| Crystal | Case | Functional | Remark | Δμ_spin of the ferromagnetic slab (coated − uncoated) [μB per molecule] |
|---|---|---|---|---|
| Co(0001) (clean surface) | ordered monolayer of the phosphonic acid C12H27O3P (R-PO(OH)2 → RPO3* + H2, R = dodecyl), 4.76 molecules per nm², 1 per cell | BEEF-vdW on rev-vdW-DF2 geometries | not checked against measurements; uncertain by about 0.2 μB | 0.7 |